{"compound": "Nb3Mo3Al2", "space_group": "R32", "system": "-1% biaxial strain in the (0001) plane", "method": "revPBE", "DOS within ~0.2 eV of EF [states/eV per atom]": 1.009, "E_strained − E_unstrained [meV/atom]": 3.171, "mean biaxial stress (tension positive) [GPa]": -2.971}
{"compound": "InB5N6", "space_group": "Amm2, #38", "method": "DFT-LDA", "remark": "doubtful", "orientationally averaged effective hole mass (harmonic average) [m_e]": 1.019}
{"compound": "CrWN2", "space_group": "Pmm2", "method": "DFT (PBEsol)", "remark": "doubtful", "V/N [Å3/atom]": 9.1}
{"compound": "SnCd3Sc2O8", "space_group": "Cm, #8", "system": "uniaxial [001] strain of +3%", "method": "revTPSS", "computed band-gap energy [eV]": 1.15}